clean molybdenum (110) surface, ordered monolayer of the phosphonic acid C18H39O3P (R-PO(OH)2 → RPO3* + H2, R = octadecyl), Γ = 4.77 molecules nm⁻², 1/cell / optB88-vdW on rev-vdW-DF2 geometries (remark: not checked against measurements; noisy by about 0.05 eV) / work function of the surface without the monolayer: 4.85 eV
fluorine substituted for oxygen at the head-to-tail 90° (101) domain boundary in tetragonal PbTiO3, q = +1, defect site (0, 0.5, 0.5) in the nonpolar parent cell, 89 Å² of wall per defect / HSE06 on r2SCAN+rVV10 geometries (remark: not checked against measurements; the periodic cell distorts the wall's potential step; uncorrected for its images' field, which can attract the wall) / binding energy of the defect to the domain wall, positive for attraction: 0.045 eV / absolute domain-to-domain energy difference of the defect: 0.010 eV
glassy HfO2, one H2O molecule, most stable site in a single supercell, center 2.08 Å from the nearest unperturbed host atom, shortest guest–host distance d(H–O) = 1.43 Å / PBE0-D3(BJ) on r2SCAN+rVV10 geometries (remark: not checked against measurements; a learned potential made the glass; bonds of the glass change; for the intact gas, which may also react with the glass) / E(host + dissolved gas) − E(host) − E(free gas): -0.80 eV
N2H4 on clean Pt(111), adsorbed as the whole molecule, 0.94 per square nanometre / vdW-DF2 / minimum N-Pt distance between adsorbate N and surface Pt: 2.18 Å
the reaction SiH3F* → SiH2F* + H* on Si-terminated PtSi(011) (axes b < a < c) / r2SCAN+rVV10//rev-vdW-DF2 (remark: the same calculation in rev-vdW-DF2 missed its lab check) / reaction barrier measured from the adsorbed reactant: 0.27 eV / apparent activation energy relative to the gas-phase reactant: -0.01 eV
bare Ru(0001), reaction Ru(C6H6)(chd) → C12H13Ru* + H* (by C-H scission; Ru(C6H6)(chd) = (benzene)(1,3-cyclohexadiene)ruthenium) at a full inhibitor layer of acetic acid (bound by AcOH → C2H3O2* + ½ H2; 7.6 per nm²), less one molecule per cell,, 1.57 nm² cell / r2SCAN+rVV10 / C–H distance between the reacting atoms in the transition state: 1.69 Å / H–Ru distance between the reacting atoms in the transition state: 1.64 Å / C–Ru distance between the reacting atoms in the transition state: 2.15 Å
CoSi2 (cobalt silicide) (space group Fm-3m), freestanding [100]-oriented nanowire, 1.2 nm in diameter,, 48-atom Co16Si32 repeat unit / DFT (r2SCAN) (remark: magnetic here, unlike the bulk, perhaps spuriously; functionals differ widely on its moments; its moments gain little, and may vanish with more k-points) / N(EF): 0.257 states/(eV atom)
fluorinated β-Ga2O3(010), with 11.6 F per nm², reaction Ga(tfac)2* + F* → Ga vacancy + GaF(tfac)2(g) (tfac = trifluoroacetylacetonate) at a top Ga atom (originally bonded to 3 F and 2 O), 1.37 nm² cell / ωB97M-V//r2SCAN+rVV10 (remark: not checked against measurements; a state may be metastable; the surface is metastable, as it has a lower form) / E_des(etch product): 4.54 eV
hydrogen-covered 2×1 silicon (001) surface, band of the twist of GeH2 bonded to two Si (mixed with the wag of GeH2 bonded to two Si; 2 modes per cell) at the reacting site before the step H* + H* → H2(g) (with one atom from each of two neighbouring top atoms that aren't dimerised (GeH-H and GeH-H); each site atom also has an outer H), lateral cell size 2.4 nm² / r2SCAN+rVV10 / contribution of the assigned motion to the band: 74 %
dissociation of adsorbed Al(C2H5)2(acac) into adsorbed Al(C2H5)2 and adsorbed acac on Al/Sc-terminated Al3Sc(111), acac: acetylacetonate / rev-vdW-DF2 (remark: this method missed its lab check; DFT didn't follow the whole path) / reaction barrier measured from the adsorbed reactant: 0.49 eV / apparent activation energy relative to the gas-phase reactant: -0.99 eV
gas-phase reaction B(OEt)3 → B(OEt)2 + OEt / a collision-limit estimate on PBE0-D3(BJ) (remark: not checked against measurements) / log10 of the upper-bound first-order rate constant (s⁻¹) in the high-pressure limit at 200 °C: -37.7 / log10 of the upper-bound first-order rate constant (s⁻¹) in the high-pressure limit at 300 °C: -27.3 / log10 of the upper-bound first-order rate constant (s⁻¹) in the high-pressure limit at 400 °C: -20.1
gas-phase dissociative ionization e⁻ + ZrCl2(OMe)2 → ZrCl(OMe)2⁺ + Cl + 2 e⁻ / ωB97M-V//ωB97X-D3(BJ) (remark: not checked against measurements) / 0 K thermochemical threshold energy: 11.57 eV
Hf0.5Zr0.5O2 in the polar orthorhombic Pca2_1 structure with Al replacing 12.5% and Ge replacing 6.25% of the cations, charge-balanced by vacancies on 3.12% of the O sites, zero external stress, single Hf13Zr13Al4Ge2O62 SQS cell, lowest-lying free (unconstrained) switching path found, 32-f.u. cell / r2SCAN+rVV10 (remark: not checked against measurements; the polar phase is strongly distorted; the path passes a structure below both polar states) / ΔEsw (switching barrier): 7.5 meV per formula unit
HfCp(NMe2)3 adsorbed on amorphous SiO2 with 4.1 F per nm², adsorbed as the whole molecule, 0.69 per square nanometre / r2SCAN+rVV10 (remark: one small patch, and a learned potential made the glass; the surface is metastable, as it has a lower form) / adsorption-induced deformation energy of the surface: 2.79 eV / deformation energy of the adsorbate: 1.42 eV / interaction term of the adsorption energy, with adsorbate and surface in their deformed geometries: -5.33 eV / adsorption energy contribution from nonlocal vdW correlation: -0.72 eV
intermetallic Zr5CuSn3 (space group P6_3/mcm), crystal structure from r2SCAN / LAK / ballistic conductance per unit area across the (0001) plane: 0.530 ×10¹⁵ S/m² / ballistic conductance per unit area across the (10-10) plane: 0.252 ×10¹⁵ S/m² / ballistic conductance per unit area across the (11-20) plane: 0.251 ×10¹⁵ S/m² / ballistic conductance per unit area across the (10-11) plane: 0.455 ×10¹⁵ S/m²
Si dangling bond (backed by three N) near the interface of SiO2 on Si3N4 (model 2), at a depth of 5.4 Å in amorphous Si3N4 from interface 1 / hybrid DFT (HSE06) (remark: one site in one model; the defect moves or rebonds away from this site; this method missed its lab check; includes rebonding) / ΔQ between the relaxed geometries of charge states +1 and -1: 9.1 amu^½ Å